Calculated properties

At the LAK on r²SCAN geometries level, a Ga atom (bonded to 5 O at 1.86 to 2.17 Å) in amorphous InGaZnO4 (defect-free, quenched sample 8) (remark: such values missed their lab check; a learned potential made the glass) shows a nuclear quadrupole coupling constant C_Q of ⁷¹Ga of -22.2 MHz.

At the r2SCAN level, an O atom (bonded to 1 In, 1 Ga and 1 Zn; to 1 In, 2 Ga and 1 Zn without the defect; 3.14 Å from the defect) at an O vacancy holding one H (charge +1; as H on metal; the missing O was bonded to 1 In, 1 Ga and 1 Zn; nearest metals Zn at 1.7 Å, Ga at 2.0 Å, In at 2.6 Å, Ga at 3.1 Å and Ga at 3.2 Å) in amorphous 1:3:2 indium-gallium-zinc oxide (remark: such values missed their lab check; a learned potential made the glass) shows a ¹⁷O NMR quadrupolar coupling parameter C_Q of -2.80 MHz and an asymmetry parameter η of the electric field gradient tensor of 0.47.

According to r²SCAN+rVV10, 4-atom Ru cluster on the Mo(110) surface (lowest-energy geometry found, no chemical reaction with the support) (remark: this method missed its lab check) has a per-atom dissociation energy of the supported cluster into isolated adatoms of 0.09 eV, a detachment energy of one atom to an isolated adatom of 0.18 eV, an energy per metal atom referenced to the bulk phase of the metal of 0.37 eV, a mean adsorption energy per atom relative to free atoms (positive = exothermic) of 6.30 eV and a fragmentation energy into adsorbed clusters of 2 and 2 atoms of 0.42 eV.

At the r²SCAN-D4//ωB97X-D3(BJ) level, the gas-phase ion-pair formation e⁻ + AlMe2(OAc) → AlMe(OAc)⁺ + CH3⁻ + e⁻ (remark: not checked against measurements) shows a thermochemical threshold Eth(0 K) of 9.63 eV.

According to r²SCAN (VASP), interstitial Na at the (5,3) triple Shockley stacking fault on the (0001) plane of hexagonal SiC (P6_3mc) (4H structure, stacking in Zhdanov notation toward the Si-polar face, net charge +1, ΔE = E(site) − E(most stable bulk site on the polar fault's lower-energy side)) (remark: not checked against measurements; uncertain by about 0.01 eV from the potential step across the fault) has a site energy E_site for a position adjacent to 4 C and offset 0.3 Å from the middle of the fault toward the cation-polar face of 1.572 eV, a site energy at 0.3 Å from the fault center toward the anion face, next to 4 Si and 6 C of 1.951 eV, a relative energy of the site coordinated by 4 C, 2.2 Å from the fault centre towards the anion-terminated face of 1.525 eV, a relative energy of the site coordinated by 3 C and 3 Si atoms, 2.5 Å from the fault centre towards the cation-terminated face of 0.190 eV, a site energy at 2.8 Å from the fault center toward the anion face, next to 4 Si and 6 C of 1.906 eV and a relative energy of the site coordinated by 4 C, 4.7 Å from the fault centre towards the anion-terminated face of 1.459 eV.

At the r2SCAN level, the Frank partial of interstitial type in GaSb (F-43m) (Burgers vector 1/3⟨111⟩, line along ⟨110⟩, fault plane (111), lowest core structure found, dipole array with cores 22 Å apart) (remark: not checked against measurements) shows a lowest Voronoi volume change per atom with respect to the bulk, Ga core of -11.4 % and a maximum change in atomic Voronoi volume relative to bulk at the Ga core of 8.7 %.

At the rev-vdW-DF2//r²SCAN+rVV10 level, the reaction O-H* + Ir(acac)3 → O-Ir(acac)2* + Hacac (first ligand exchange) on hydroxylated α-Al2O3 substrate, (0001) face, bridging OH site density 15.3 nm⁻² (in-plane supercell area 1.37 nm²) (remark: not checked against measurements) shows an energy of desorption of the gaseous product of 1.38 eV.

According to LDA, perovskite SrHfO3 with 2 interstitial H and 1 Sr vacancy in 8 formula units (lowest arrangement found, stress-free, space group Pm, pseudocubic axes a ≤ b ≤ c) (remark: the same calculation in r2SCAN+rVV10 missed its lab check) has a frequency of the soft mode polarized along a of 83 cm^-1, an ω_soft (E ∥ b) of 179 cm^-1, a soft-mode wavenumber along c of 222 cm^-1, a relative weight of the soft mode in the phonon part of the permittivity (E ∥ a) of 0.15, a b-axis soft-mode contribution normalized to the b-axis ionic dielectric constant of 0.18 and a fraction of the c-axis ionic permittivity due to the soft mode of 0.13.

At the optB88-vdW//rev-vdW-DF2 level, tetragonal WSi2(001) surface (I4/mmm) (outer planes as cut: Si/Si/W/Si at depths of 0.0/1.3/2.6/3.9 Å, axes: 3.2 × 3.2 × 7.9 Å) (remark: not checked against measurements) shows a γ_surf (at mid-range chemical potentials) of 2.8 J m-2.

According to ωB97M-V/SMD//B3LYP-D4, OH⁻ attack on a Si(GeH3)F2-GeH3 cluster representing SiGe with Si–Ge bond rupture in aqueous medium (1 M etchant, 3 more waters treated explicitly, associative channel) (remark: this method missed its lab check; rough, as its top isn't a saddle; ωB97M-V's barriers for Ge and SiGe are far above those from measured etch rates) has a Δ‡G at 25 °C (greatest increase from the reactants or any preceding local minimum) of 39.2 kJ/mol and a log10 k (Eyring, per bond, k in s⁻¹, 25 °C, 1 M etchant) of 5.9.

At the B2GP-PLYP-D3(BJ)//ωB97X-D3(BJ) level, the gas-phase dissociative ionization e⁻ + SiH3(NEt2) → SiH3 + NEt2⁺ (rearranged) + 2 e⁻ (remark: not checked against measurements) shows a thermochemical threshold Eth(0 K) of 8.81 eV.

At the PBEsol level, the [11-2]-oriented open step on the nitrogen-terminated (111) face of cubic TiN (Fm-3m) (unreconstructed, one layer high, from the vicinal (375) surface with terraces 7.4 Å wide, second lowest-energy edge termination in PBEsol at midway chemical potentials, whose least coordinated atom is N with 2 neighbours, stoichiometric, for the N atom with 5 neighbours within 2.53 Å) shows an outward displacement from the bulk position normal to the vicinal surface of -0.16 Å and an average relative bond-length change Δd/d_bulk of 0.6 %.

According to HSE06 on r²SCAN+rVV10 geometries, Ti-doped polar orthorhombic HfO2 (Pca2₁) with Ti on 6.25% of cation sites (Hf30Ti2O64 SQS supercell, one configuration, matched to the polar phase's (111) plane at +3% biaxial strain, own lowest-energy orientation) (remark: not checked against measurements) has a highest occupied level relative to that of the polar Pca2_1 film, aligned at the anions of 0.00 eV and a conduction band minimum relative to that of the polar Pca21 film (aligned at the anions) of 0.00 eV.

At the r²SCAN+rVV10 level, a neutral In atom on Ga's site in GaN(0001) surface with hydrogen adatoms (3/4 ML H, 1.05 nm² supercell) shows a Bader charge of the In atom (in the top atomic layer (a covered site)) of 1.41 e, a Bader charge of the In atom (in the top atomic layer (a threefold site)) of 1.53 e, a Bader charge of the In atom (in the third atomic layer) of 1.58 e and a Bader charge of the In atom (in the fifth atomic layer) of 1.58 e.

At the r²SCAN+rVV10 level, the reaction N(g) → N(surface) on germanium (100) surface, initially bare with p(2×2) buckled dimers, with 9.4 × 10¹⁴ N atoms/cm² adsorbed (1.28 nm² slab cell) (remark: this method missed its lab check on metals; a rebuilt layer, which a real surface needn't reach) shows a mean energy change of the reaction on going from zero to this coverage of -4.74 eV.

At the RPBE ΔSCF on r²SCAN+rVV10 geometries level, a surface Ru atom (bonded to H, 6 Al and 4 Ru, and to C of the adsorbate; 0.1 Å above the adsorbate-free surface's top heavy atom) beside intact adsorbed pyridine on bare, unpassivated (110) RuAl (at a coverage of 1.00/nm²) (remark: its lab check passed, but had no case like this) shows a Ru 3d5/2 CLS relative to the substrate component of 0.10 eV.

At the r²SCAN+rVV10 level, wz-ZnO with a cation-site Cd concentration of 41.7% (fully relaxed Zn28Cd20O48 supercell, one special quasi-random structure) (remark: not checked against measurements) shows an a of 3.380 Å and a unit-cell parameter c of 5.392 Å.

At the PBEsol ΔSCF on r²SCAN+rVV10 geometries level, a C atom (bonded to 2 H, O and C; one of 2 alike) of gaseous ethylene glycol (free molecule) shows a C 1s BE (vs. E_vac, one-point calibration to experiment) of 292.32 eV and a XPS chemical shift of C 1s vs. C bonded to 4 H in CH4(g) of 1.48 eV.

At the a collision-limit estimate on r²SCAN-D4//PBE0-D3(BJ) level, the gas-phase reaction SnH3(NEt2) → SnH3 + NEt2 (remark: not checked against measurements) shows a log10 of an upper bound on the high-pressure rate constant in s⁻¹ at 200 °C of -5.6, a log10 of an upper bound on the high-pressure rate constant in s⁻¹ at 300 °C of -1.5 and a log10 of an upper bound on the high-pressure rate constant in s⁻¹ at 400 °C of 1.5.

At the RPBE//r²SCAN+rVV10 level, the reaction La(CH3)* + F* + CH4(g) → La(CH3)2* + HF(g) at a top La atom (originally bonded to 9 F) on (0001) surface of LaF3 (1.33 nm² slab cell) (remark: not checked against measurements) shows a ligand-uptake reaction energy of 3.14 eV.

At the CCSD(T)//ωB97X-D3(BJ) level, the reaction CF2I(g) → CFI(g) + F(g) (remark: not checked against measurements) shows a bond dissociation energy (BDE) at 0 K of 4.05 eV.

According to PBE0-D3(BJ)//ωB97X-D3(BJ), the gas-phase dissociative ionization e⁻ + CFI → CF⁺ + I + 2 e⁻ has a thermochemical threshold Eth(0 K) of 11.42 eV.

At the ωB97M-V/C-PCM//B3LYP-D4 level, the aqueous cleavage of the Sn-O bond of Sn(OH)3-OIn(OH)2(H2O) (a cluster model of an oxide of In, Ga, Zn or Sn, such as IGZO or ITO) by water (hydrolytic cleavage in neat water with 3 additional explicit waters) (remark: this method missed its lab check; includes the metal's uptake of water; the metal may hold too few waters; forms with a further bridge, which can be much lower, were left out) shows a Gibbs energy change ΔG for forming the prereaction complex from the separated reactants at 25 °C of -106.2 kJ/mol, a Gibbs free energy of activation for Sn–O bond cleavage at 25 °C relative to the separated reactants of -48.9 kJ/mol and a Gibbs free energy change from the separated reactants to the product complex at 25 °C of -50.8 kJ/mol.

According to HSE06, C on O's site near the interface of amorphous SiO2 on amorphous InGaZnO4 (model 2) (4.0 Å into the amorphous InGaZnO4 from interface 1) (remark: one site in one model; a metastable level; the glass itself may hold the carrier; includes a wider rearrangement of the stack; an unsure charge correction; this method missed its lab check) has a thermodynamic transition level ε(+3/+2) relative to the valence band maximum of amorphous InGaZnO4 of 1.72 eV.

At the r2SCAN level, cubic Nb (Im-3m) (under uniaxial tension along [110], all other stress components relaxed) (remark: not checked against measurements; approximate; only a few wavevectors were tested) shows an elastic-instability-limited theoretical strength (true stress) of 12.7 GPa and an engineering strain at which the crystal first becomes unstable in tension of 13.0 %.

At the r²SCAN+rVV10 level, the band of the P-H stretch of PH2 bonded to Si (2 modes per cell) at the reacting site after the step PH3(g) → PH2* + H* (at two bonded surface atoms (bare Si and bare Si)) on H/Si(110) (H-capped everywhere but the reacting site) (1.3 nm² per periodic cell) (remark: the product may have lower forms) shows an intensity-weighted band center in the harmonic approximation of 2392 cm^-1, a Morse-corrected vibrational frequency of 2301 cm^-1 and a harmonic freq. (deuterated, H → D) of 1717 cm^-1.

At the ωB97M-V//ωB97X-D3(BJ) level, gaseous TaH (name: tantalum monohydride) (remark: a ground state's spin is unsure) shows a ΔE for cation relaxation from the neutral equilibrium structure of 0.00 eV and a negative-ion energy change on relaxing from the neutral's geometry of -0.03 eV.

According to optB88-vdW//r²SCAN+rVV10, tetrakis(dimethylamido)hafnium adsorbed on a full inhibitor layer of (dimethylamino)trimethylsilane (bound by SiMe3(NMe2) + H* → SiC3H9* + C2H7N; 2.7 per nm²) on amorphous MoO3 with 4.1 OH/nm² (model of the native oxide on Mo) (in-plane cell area 1.46 nm²) (remark: not checked against measurements; one patch of a glass that a learned potential made) has an adsorption energy of the intact molecule, negative when bound of -1.08 eV.

At the r²SCAN+rVV10 level, S adatom on a freestanding 2H-MoTe2 monolayer (remark: not checked against measurements) shows a q = 0 formation energy w.r.t. α-S of 0.95 eV.

At the r²SCAN+rVV10//rev-vdW-DF2 level, the reaction (MeCp)* → cyclo[C(CH2)CHCHCHCH]* + H* on Ru(0001) (remark: the same calculation in rev-vdW-DF2 missed its lab check) shows a forward barrier Ea,fwd, referenced to the adsorbed reactant of 0.18 eV.

At the PBE0-D3(BJ) on r²SCAN+rVV10 geometries level, the reaction Si-O + NH3 → Si-NH2 + H-O of one molecule with one Si-O bond in amorphous SiO2 with one OH group per six Si atoms (Si36O75H6 model) (on average for 3 bonds taken as representative) (remark: barely checked against measurements; the glass is a bond-switching model; probably about 0.2 eV too low, to judge by coupled cluster on molecules) shows a transition-state energy relative to the gas-phase molecule and pristine glass of 1.64 eV and an Ea (from the molecule's lowest state next to the bond) of 1.91 eV.

At the r²SCAN with HSE06 band edges level, a potassium interstitial defect in tetragonal GeSi3 (P-4m2) (ordered alloy, elemental reference states for all atomic chemical potentials) (remark: a lower state may be missing; not checked against measurements) shows a midgap formation energy of 3.86 eV and a most stable charge state with the Fermi level at midgap of 1 e.